| compound | system | functional | remark | lowest formation energy of an interfacial Al vacancy (against bulk Al) [eV] | lowest formation energy of an interfacial Al interstitial (against bulk Al) [eV] |
|---|---|---|---|---|---|
| coincidence interface of Al(111) with Ti(0001) | 13:12 lattice match, 16.1° rotation, strains of 0.2% and 0.2% in Ti | DFT-r2SCAN | an idealized interface; a lower structure may exist; the misfit has moved into the conductor | 0.53 | 0.1 |